DFT results

BaOs<sub>2</sub>Si<sub>2</sub> in I4/mmm, No. 139 was studied in DFT (r2SCAN), where its enthalpy of formation equals -0.47 eV per atom.
Within DFT (r2SCAN), K<sub>2</sub>LaS<sub>2</sub> in P-3m1, No. 164 is found to have a magnetization M of 0.00 Bohr magnetons per atom.
Within r2SCAN+rVV10, InAsSe3 in R3m is found to have an enthalpy of formation of -0.38 eV per atom.
Within DFT (r2SCAN), Sb<sub>2</sub>Se<sub>2</sub>Te in R3m, No. 160 is found to have a magnetization M of 0.00 Bohr magnetons per atom.
KCuO2 in P4/mbm (temperature: 300) was studied in r2SCAN+U, where its κ<sub>L</sub> along c at 300 K (r2SCAN+U, phonon BTE) equals 31.13 W/mK.
AsIMgZn in P-3m1, No. 164 (temperature: 300) was studied in r2SCAN+rVV10, where its c-axis phonon thermal conductivity κ<sub>ph</sub> at T = 300 K (Boltzmann transport equation, r²SCAN meta-GGA) equals 0.66 W/mK.
Within DFT (r2SCAN), ruthenium(IV) oxide in Pa-3, No. 205 is found to have a magnetization M of 0.00 Bohr magnetons per atom.
Within r2SCAN, for the best-conducting or the mean polarisation, Mn<sub>2</sub>Ta in Fd-3m, No. 227 (remark: above a zero of ε1 at 0.54 eV that is too damped to count) is found to have a lowest plasmon energy (best-conducting or mean polarization) of 21.15 eV.
Within r2SCAN+U, CoKMn<sub>2</sub>O<sub>6</sub> in Cmcm, No. 63 (remark: the magnetic order is undecided) is found to have a magnetization M of 0.60 Bohr magnetons per atom.
Within DFT (r2SCAN), Ba<sub>2</sub>Bi<sub>2</sub>K<sub>2</sub>O<sub>12</sub>TeW in P2/m, No. 10 is found to have a magnetization M of 0.00 Bohr magnetons per atom.
Li3PtGe2 in I41/amd was studied in DFT (PBEsol), where its calculated density equals 7.18 g/cm³, its E<sub>hull</sub> (compound itself excluded from the hull) equals -42 meV atom⁻¹ and its electronic DOS g(E<sub>F</sub>) equals 0.25 per eV per atom.
O<sub>5</sub>WZr in P-1, No. 2 was studied in r2SCANh, where its calculated VBM–CBM gap equals 4.02 eV.
Within derived from harmonic phonons (r2SCAN+U, with PBEsol+U's Born charges), CrLi<sub>2</sub>O<sub>3</sub> in Fddd, No. 70 is found to have a r2SCAN+U lattice heat capacity per unit volume at 298 K in the harmonic approximation of 3.62 MJ/(m³·K).
The (102) surface of AsIZn<sub>2</sub> in I-42d, No. 122 was studied in r2SCAN+rVV10, where its surface energy equals 0.53 J/m2.
RbNbS2 in P-6m2 (start: r²SCAN, carriers: holes) was studied in G₀W₀@r2SCAN, where its minimum directional hole effective mass (G₀W₀) equals 0.49 m₀, its maximum directional hole effective mass (G₀W₀) equals 0.76 m₀, its assured DOS mass m<sub>d</sub>* for holes from G₀W₀ equals 0.64 m₀, its G₀W₀ valence-band complexity factor equals 1.0 and its assured p-type complexity factor calculated with G0W0 equals 1.0.
Li3MgHf12N16 in Im-3m was studied in DFT (r2SCAN), where its rigidity modulus equals 193 GPa and its elastic modulus (E) equals 463 GPa.
scandium aluminate in R3m, No. 160 (temperature: 300) was studied in DFT (r2SCAN), where its κ<sub>L</sub> along the highest-κ direction at 300 K (r2SCAN, BTE) equals 22.74 W/mK, its isotopically pure average lattice thermal conductivity at 300 K (r2SCAN, BTE) equals 21.36 W/mK, its r2SCAN BTE 4ph share of heat-carrying phonon scattering at T = 300 K equals 4.0 %, its Λ<sub>50</sub> at 300 K (phonon BTE, r2SCAN) equals 57.4 nm, its lattice thermal conductivity κ<sub>a</sub> at 300 K from r2SCAN BTE calculations equals 22.74 W/mK and its b-axis lattice thermal conductivity at 300 K from the Boltzmann transport equation with r2SCAN equals 22.74 W/mK.
The (001) surface of Cs<sub>4</sub>S<sub>3</sub>Te<sub>3</sub> in P1, No. 1 was studied in r2SCAN+rVV10, where its surface energy equals 0.25 J/m2.
Within DFT (r2SCAN), Pt<sub>3</sub>Re<sub>4</sub> in P-3m1, No. 164 is found to have a magnetization M of 0.00 Bohr magnetons per atom.
Within DFT (r2SCAN), the (01-18) surface of Ta3C2H in R3m is found to have a surface energy of 2.10 J/m2.
Within DFT (r2SCAN), Ga<sub>3</sub>S<sub>6</sub>Sc in P-31c, No. 163 is found to have an enthalpy of formation of -1.12 eV per atom.
Within DFT (r2SCAN), O<sub>9</sub>Ti<sub>3</sub>Y<sub>2</sub> in Pnma, No. 62 is found to have a rigidity modulus of 94 GPa and an elastic modulus (E) of 240 GPa.
Within r2SCAN+U, Mg3MnO4 in Cmmm (temperature: 300) is found to have a four-phonon contribution to the total scattering rate of heat-carrying phonons at 300 K (BTE, r2SCAN+U) of 8.0 % and a MFP above which phonons contribute half of κ<sub>L</sub> at 300 K from the Boltzmann transport equation with r²SCAN+U of 61.9 nm.
CoSnV in F-43m, No. 216 (temperature: 300) was studied in Boltzmann equation in PET-MAD, on a structure that the potential relaxed and DFT didn't, where its relative coherence contribution to the lattice thermal conductivity at 300 K (BTE, machine-learned potential) equals 1.38 %, its relative contribution of four-phonon processes to the scattering of heat-carrying modes at 300 K, from the Boltzmann transport equation with a machine-learned potential equals 12.6 %, its phonon mean free path at 50% cumulative lattice thermal conductivity at 300 K (BTE, machine-learning potential) equals 37.1 nm, its κ<sub>ph</sub>(300 K) along a from Boltzmann transport with a machine-learned force field equals 16.86 W/mK, its κ<sub>lat</sub> along the b axis at 300 K from the phonon Boltzmann equation with a machine-learned potential equals 16.86 W/mK and its MLIP-based BTE lattice thermal conductivity along c at 300 K equals 16.86 W/mK.
Within r2SCAN+U, AsGe<sub>2</sub>Mg<sub>4</sub>Ni<sub>6</sub>O<sub>16</sub> in R3m, No. 160 is found to have an enthalpy of formation of -1.89 eV per atom.
Cu<sub>3</sub>ITe<sub>3</sub>Ti in R3m, No. 160 (temperature: 300, bands: hse06, carriers: electrons, doping: 19) was studied in AMSET without the carriers' screening of phonons (r2SCAN's bands fitted to HSE06's, with spin-orbit coupling), where its AMSET electron drift mobility at T = 300 K equals 32 cm2/V·s, its AMSET electron mobility along the second-best axis at 300 K equals 34 cm2/V·s, its ratio of POP to total scattering rate for electrons in the pristine crystal at T = 300 K equals 68 %, its Fröhlich scattering rate for electrons in the pristine material at 300 K equals 20.1 per ps, its AMSET carrier mobility at an n-type doping level of 10¹⁹ cm⁻³ and T = 300 K equals 16 cm2/V·s and its σ (AMSET, n<sub>e</sub> = 10¹⁹ cm⁻³, T = 300 K) equals 26 S/cm.
Within HSE06, on the structure from r2SCAN, NaSiC2 in F-43m is found to have an optical dielectric constant ε<sub>∞</sub> calculated with HSE06 of 4.52.
Within DFT (r2SCAN), Sr2SnO4 in P42/ncm is found to have an electronic dielectric constant used for the polaron calculation of 3.64, a static dielectric constant used in the polaron calculation of 14.4 and a saturated drift velocity estimated from the textbook formula of 1.20 10⁵ m/s.
Within r2SCAN+U, FeO<sub>6</sub>TaTi in P4<sub>2</sub>nm, No. 102 is found to have a calculated density of 6.44 g/cm³ and an E<sub>hull</sub> (compound itself excluded from the hull) of 15 meV atom⁻¹.
K<sub>2</sub>PdPt<sub>3</sub>S<sub>6</sub> in R-3m, No. 166 was studied in r2SCAN with the gap of HSE06, with independent particles, where its optical constant k of the film at 193 nm equals 1.10 and its n<sub>film</sub>(193 nm) equals 2.02.
Within r2SCANh, As<sub>2</sub>Ga<sub>2</sub>GeSe<sub>2</sub>Si<sub>2</sub> in P2<sub>1</sub>, No. 4 is found to have a high-frequency relative permittivity of 9.75, a wavenumber of the lowest optical phonon at the Γ point of 72 cm^-1 and a highest phonon frequency at Γ with the non-analytical term correction of 425 cm^-1.
Within DFT (r2SCAN), ScTa2C3 in Immm is found to have an enthalpy of formation of -0.83 eV per atom.